First-principles data

Crystal & Space group & Functional & Result \\
\hline
SrCo₃As₂ & P1̄, no. 2 & r2SCAN meta-GGA & cell volume per atom 17 Å³ per atom \\
SrTaGe₃ & P6₃/mmc, no. 194 & r2SCAN meta-GGA & C_abs/V of a small sphere in water (400–700 nm) 13 μm²/μm³; C_abs/V of a small sphere in water (700–1350 nm) 4.4 μm²/μm³ \\
ScTiAl2 & P4/mmm & r2SCAN meta-GGA & shear modulus 56.2 GPa; modulus of elasticity in tension 140 GPa; Poisson ratio 0.25; density 3.46 g cm⁻³; bulk modulus of elasticity 90.2 GPa; universal anisotropy factor A_U 1.9 \\
TlPt₂Se₃ & P3̄m1, no. 164 & r2SCAN + SOC & SOC-induced valence-band spin splitting 0.00 meV; valence-band spin-splitting constant 0.00 eV Å; conduction-band spin splitting Δ_c 0.00 meV; spin-splitting parameter α of the conduction band 0.00 eV Å \\
Nb3Mo3Al2 & R32 & r2SCAN meta-GGA & real relative permittivity (n² − k²) at 633 nm 2.8; imaginary part of the dielectric constant at a wavelength of 633 nm 27 \\
Li₇Ba₂CuN₄ & Imm2, no. 44 & r2SCAN meta-GGA & shortest Cu–N distance 1.87 Å; shortest Li–N distance 1.88 Å; shortest Ba–N distance 2.74 Å \\
La₂Sc₂Si₂O & I4/mmm, no. 139 & r2SCAN meta-GGA & shortest Sc–O distance 2.16 Å; shortest La–O distance 2.82 Å; shortest Sc–Si distance 2.91 Å \\
Sr3CaSb2 & Immm & r2SCAN+rVV10 & C44 22.8 GPa; C55 22.0 GPa; C66 30.5 GPa \\
Bi₂SeS₂ & R3̄m, no. 166 & r2SCAN+rVV10 shifted to the HSE06 gap & long-wavelength index of refraction 3.70; ε_inf 13.7; refractive index at 589 nm 4.84; double refraction at long wavelengths 0.213; 589 nm birefringence 0.350; direct optical absorption onset E_onset at 1 μm⁻¹ 1.84 eV \\
LiCr2AsO6 & R3 & r2SCAN+U shifted to the HSE06 gap & direct optical absorption onset E_onset at 1 μm⁻¹ 4.35 eV; theoretical absorption onset relative to the band gap 0.12 eV; direct optical absorption onset E_onset at 10 μm⁻¹ 4.52 eV; direct optical absorption coefficient α at λ = 589 nm 0.00 per μm; ideal solar conversion efficiency of a 0.5 micron thick PV cell without phonon-assisted absorption 0.0 % \\
Cs₃TbEr₂S₆ & C2/m, no. 12 & r2SCAN+rVV10 & shortest Er–S distance 2.74 Å; shortest Tb–S distance 2.77 Å; shortest Cs–S distance 3.44 Å \\
LuTa₇O₁₉ & P6̄c2, no. 188 & r2SCAN meta-GGA & shear modulus 59.6 GPa; modulus of elasticity in tension 163 GPa; Poisson ratio 0.37; density 8.75 g cm⁻³; bulk modulus of elasticity 202 GPa; universal anisotropy factor A_U 2.4 \\
NaTiVS₄ & Cm, no. 8 & r2SCAN meta-GGA & density of states effective mass for electrons 1.2 m₀; N_C (300 K) 3.4e+19 cm⁻³; energy offset of the next same-spin conduction band 0.11 eV; effective hole mass 1.3 m₀; hole density-of-states effective mass 4.8 m₀; N_v at 300 K 2.6e+20 cm⁻³ \\
ordered ScPtIn₁.₅Al₀.₅ & Cm, no. 8 & r2SCAN meta-GGA & electric field gradient V_zz at Al 2.39 ×10²¹ V/m²; quadrupole asymmetry parameter for aluminum 0.22; Al NQCC (absolute value) 8.48 MHz; Al NQR frequency ν_NQR (highest line) 2.52 MHz \\
La2In5Ge & Pbam & r2SCAN meta-GGA & product of resistivity and electron mean free path along the least favourable axis 18.7 ×10⁻¹⁶ Ω m² \\
Sr₂CoIrO₆ & P1̄, no. 2 & r2SCAN+U & hull distance 0.0 meV per atom; density 7.05 g cm⁻³; formation enthalpy with spin-orbit coupling -2.041 eV atom⁻¹ \\
Ba₃Pt₂Au₃ & Cmcm, no. 63 & r2SCAN meta-GGA & N(E_F) 0.23 per eV per atom \\
Li₂AgPaSe₄ & P2/m, no. 10 & r2SCAN meta-GGA & m_e* 9.30 m₀ \\
FePt & C2/m, no. 12 & r2SCAN meta-GGA & ε_2^inter(3 eV) 16; ε_2^inter(5 eV) 7.1 \\
CsLaCdS₃ & Cmcm, no. 63 & r2SCAN + SOC & r2SCAN+SOC band gap 3.08 eV \\
Y₂MgSb₄ & P4̄m2, no. 115 & r2SCAN+rVV10 & Y 4d partial density of states at the Fermi level per eV per Y atom 0.21; Sb 5s partial density of states at the Fermi level per eV per Sb atom 0.016; Sb 5p partial density of states at the Fermi level per eV per Sb atom 0.31 \\
Cu₂ZnSiSe₄ & I4̄2m, no. 121 & r2SCAN meta-GGA & normalized first moment of the occupied Se 4p projected density of states about the VBM -3.98 eV \\
KTlSr₂Cl₆ & R3, no. 146 & r2SCAN+rVV10 & energy offset between the first and second valence bands 0.77 eV \\
Pb₂GeBr₆ & P3̄1m, no. 162 & r2SCAN meta-GGA & r2SCAN E_g w/o SOC 2.51 eV \\